compound  symmetry  system  theory  remark  CBM effective mass [m0]  experiment
lanthanum copper oxysulfide  P4/nmm  -  HSE  -  0.54  -
As2 Te1 Zn1  R3m  -  rVV10  doubtful  0.19  -
C8H2I4O4  C2/m  at 4.5 GPa  r2SCAN+D3(BJ)  -  0.98  -
Al3 As2 P1  I-4m2  -  r²SCAN  doubtful  0.32  -
LiCdPS4  I-4  -  WC  -  0.41  -
LaSH  P-6m2  at 9 GPa  TASK  -  0.41  -
C8H10ClNO  P-1  -  rVV10  -  3.00  -
tungsten(VI) oxide  P-421m  under uniaxial strain of -2.4% in the [001] direction, other dimensions fixed  optB88-vdW  doubtful  0.37  unstrained WO3 (P21/c): electron mass 0.9 m_e (298 K, approximate value)
LaVS4  I41/a  -  r²SCAN  doubtful  1.85  -
Cs1 O3 Rb1 Sn2  R-3m  +2.4% [1-100]/[0001] shear strain  MS2  -  0.32  -
Al3 As4 In3 P2  Cm  -  GGA-PBEsol  -  0.09  -
As1 F3 O4 Sn3  R3  -  vdW-DF-C09  -  1.00  -
trigonal selenium  P3121  +3% [11-20] uniaxial strain  r2SCAN+D3(BJ)  -  0.23  -
Al1 As1 Ga2 Sb2  C2221  -  r²SCAN  -  0.06  -
As1 Br1 Te1  P3m1  -  r2SCAN+D3(BJ)  -  0.25  -
C1 N4 Si2  Aea2  (010) biaxial strain, ε = -1.5%  WC  -  0.93  -